First-principles data

When hexagonal Na3Sb [P63/mmc] is calculated with DFT (r2SCAN), the mean electron mass is 0.12 electron masses.
When AlBN2 [R3m, rhombohedral] (+3% biaxial strain in the (0001) plane, other dimensions held) is calculated with MS2, the mean electron mass is 0.41 electron masses.
In experiments on unstrained InP (F-43m), the electron mass is 0.078 m_e (Γ valley). We ran rev-vdW-DF2 on indium(III) phosphide (InP) (-1.5% uniaxial strain along [001]) (remark: doubtful: the gap is so narrow that the bands may be inverted) and found that its mean electron mass is 0.03 electron masses.
We ran GLLB-SC on antifluorite dilithium selenide (+0.5% biaxial strain in the (001) plane) (remark: doubtful) and found that its mean electron mass is 0.39 electron masses.
We ran DFT (PBEsol) on TaNaN2 [R-3m, rhombohedral] and found that its mean electron mass is 0.60 electron masses.
We ran DFT-LDA on Al2BP3 [I-4m2, tetragonal] (+1% uniaxial strain along [100]) and found that its mean electron mass is 0.33 electron masses.
We ran revPBE+D3(BJ) on GeSiC2 [P-4m2, tetragonal] (-1% uniaxial strain along [001]) and found that its mean electron mass is 0.29 electron masses.
We ran DFT (r2SCAN) on InScN2 [P4/mmm, tetragonal] and found that its mean electron mass is 0.13 electron masses.
When RbCs3H4 [Pm-3m, cubic] is calculated with DFT (r2SCAN), the mean electron mass is 0.50 electron masses.
When MgZnO2 [P4/mmm] (+4.5% shear strain between [001] and [100]) is calculated with DFT (r2SCAN), the mean electron mass is 0.26 electron masses.
We ran DFT (PBEsol) on ZnMg2O3 [I4/mmm, tetragonal] (+2.25% biaxial strain in the (001) plane, other dimensions held) and found that its mean electron mass is 0.28 electron masses.
Measurements on unstrained ZnO (wurtzite, P63mc) find an electron mass of 0.27 m_e. When zinc(II) oxide (ZnO) (+1.6% biaxial strain in the (0001) plane, other dimensions held) is calculated with GLLB-SC, the mean electron mass is 0.23 electron masses.